Calculated properties

| compound | case | functional | remark | result |
|---|---|---|---|---|
| an O vacancy with added 2 H near the interface of amorphous HfO2 on amorphous InGa3Zn2O8 | 2.0 Å into the amorphous HfO2 from interface 1 | HISS | one site in one model; shallow levels aren't counted; the passivant doesn't stay bonded at the defect; includes a wider rearrangement of the stack | stable charge across the gap of amorphous InGa3Zn2O8 4 e |
| the gas-phase dissociative electron attachment e⁻ + ZrCp(OH)2 → ZrCp(OH)⁻ + OH | - | ωB97M-V//ωB97X-D3(BJ) | not checked against measurements; a ground state's spin is unsure | thermochemical threshold energy at 0 K 5.31 eV |
| RuCl2(CO)3* + SiI3* → RuCl(CO)3* + SiClI3* on Ru/Si-terminated RuSi(110) (CsCl-type) | - | rev-vdW-DF2 | this method missed its lab check; further bonds break past the saddle; the top lies below the separated reactants or products | activation barrier from the separately adsorbed reactants 0.74 eV |
| Al(CH$_3$)ClF on Al/Ir-terminated IrAl(110) | - | rev-vdW-DF2 | - | Al-Cl bond length within the adsorbate 2.33 Å; Al-F bond length within the adsorbate 1.83 Å |
| the gas-phase dissociative electron attachment e⁻ + SnMe3(OCH2CF3) → SnMe3 + OCH2CF3⁻ | - | r2SCAN-D4//ωB97X-D3(BJ) | not checked against measurements | thermochemical threshold energy at 0 K 1.16 eV |
| a-InGaZnO (In:Ga:Zn = 3:1:2) | O atom (bonded to 4 Zn at 1.94 to 1.99 Å), defect-free quenched configuration #3 | r2SCAN meta-GGA | such values missed their lab check; a learned potential made the glass; the sign means little, as η is near 1 | quadrupole coupling C_Q of ¹⁷O 0.65 MHz; field-gradient asymmetry η 0.96 |
| free-standing HfO$_2$ slab (parent phase: polar orthorhombic Pca21, orientation: (001), cation layers: 6) | polar axis [001], 1×2 slab with 2 OH⁻ added to the positively poled face and 2 H⁺ to the negatively poled face, 2 Hf replaced by Sm and 1 O removed per 52 Å² cell, Sm in the outermost cation layer of the positively poled face | one-shot HSE06 on r2SCAN+rVV10 orbitals and geometries | the same calculation in r2SCAN+rVV10 missed its lab check; includes a lasting rearrangement of the host; the doped film is only metastable with the dopants in the middle | segregation energy from the film's middle (negative if favorable) -0.346 eV per Sm |
| a-InGaZnO (In:Ga:Zn = 2:2:1) | O atom (bonded to 4 In at 2.06 to 2.34 Å), defect-free quenched configuration #4 | r2SCAN with semicore states | such values missed their lab check; a learned potential made the glass | quadrupole coupling C_Q of ¹⁷O -2.23 MHz |